Calculated properties

crystal & symmetry & functional & remark & result \\
\hline
Mg2Mn6CN & P4/mmm & DFT (r2SCAN) & - & maximum local magnetic moment 3.27 μ_B; magnetisation μ_0M 1.28 T; magnitude of the spin polarization at the Fermi level 8 %; energy by which FM order is favored over the best competing order -24 meV per magnetic atom \\
IrMoO6 & P21/c & DFT (r2SCAN) & - & maximum local magnetic moment 0.56 μ_B; magnetisation μ_0M 0.00 T; magnitude of the spin polarization at the Fermi level 0.00 %; energy by which FM order is favored over the best competing order -61 meV per magnetic atom \\
PrPd2O4 & I41/a & DFT (r2SCAN) & 4f moments left out; the magnetic order is undecided & maximum local magnetic moment 0.08 μ_B; magnetisation μ_0M 0.04 T; magnitude of the spin polarization at the Fermi level 31 %; energy by which FM order is favored over the best competing order 1 meV per magnetic atom \\
Ba3O & R-3 & DFT (r2SCAN) & the magnetic order is undecided & maximum local magnetic moment 0.11 μ_B; magnetisation μ_0M 0.14 T; magnitude of the spin polarization at the Fermi level 65 % \\
Sc6FeSb2 & P-62m & DFT (r2SCAN) & - & maximum local magnetic moment 2.38 μ_B; magnetisation μ_0M 0.05 T; magnitude of the spin polarization at the Fermi level 56 %; energy by which FM order is favored over the best competing order 6 meV per magnetic atom \\
ZrV2O6 & Cm & HSEsol & the magnetic order is undecided & maximum local magnetic moment 0.75 μ_B; magnetisation μ_0M 0.24 T; energy by which FM order is favored over the best competing order 1 meV per magnetic atom \\
SrMgFe(PO4)2 & P-1 & r2SCAN+U & - & maximum local magnetic moment 3.39 μ_B; magnetisation μ_0M 0.00 T; energy by which FM order is favored over the best competing order -1 meV per magnetic atom \\
MnCr2O8 & P-1 & r2SCAN+U & - & maximum local magnetic moment 2.52 μ_B; magnetisation μ_0M 0.00 T; energy by which FM order is favored over the best competing order -7 meV per magnetic atom \\
HfVBr6 & R3 & r2SCAN+U & the magnetic order is undecided & maximum local magnetic moment 2.58 μ_B; magnetisation μ_0M 0.14 T; energy by which FM order is favored over the best competing order 0.0 meV per magnetic atom \\
Y4NiS3 & Pm-3m & DFT (r2SCAN) & the magnetic order is undecided & maximum local magnetic moment 0.11 μ_B; magnetisation μ_0M 0.08 T; magnitude of the spin polarization at the Fermi level 16 % \\
Ba4Mg & C2/m & r2SCAN+rVV10 & the magnetic order is undecided & maximum local magnetic moment 0.15 μ_B; magnetisation μ_0M 0.02 T; magnitude of the spin polarization at the Fermi level 16 % \\
TaMn2B4 & Immm & DFT (r2SCAN) & - & maximum local magnetic moment 2.35 μ_B; magnetisation μ_0M 0.88 T; magnitude of the spin polarization at the Fermi level 20 %; energy by which FM order is favored over the best competing order 61 meV per magnetic atom \\
Fe7Si4O16 & P21/c & r2SCAN+U & - & maximum local magnetic moment 3.99 μ_B; magnetisation μ_0M 0.00 T; energy by which FM order is favored over the best competing order -37 meV per magnetic atom \\
WMo2MnB4 & Amm2 & DFT (r2SCAN) & - & maximum local magnetic moment 2.63 μ_B; magnetisation μ_0M 0.35 T; magnitude of the spin polarization at the Fermi level 5 %; energy by which FM order is favored over the best competing order 8 meV per magnetic atom \\
Ni6(P3O10)(P2O7)2 & P21/m & r2SCAN+U & the magnetic order is undecided & maximum local magnetic moment 1.76 μ_B; magnetisation μ_0M 0.34 T; magnitude of the spin polarization at the Fermi level 2 %; energy by which FM order is favored over the best competing order -1 meV per magnetic atom \\
Ba2Ni(OH)6 & P21/c & r2SCAN+U & - & maximum local magnetic moment 1.71 μ_B; magnetisation μ_0M 0.00 T; energy by which FM order is favored over the best competing order -2 meV per magnetic atom \\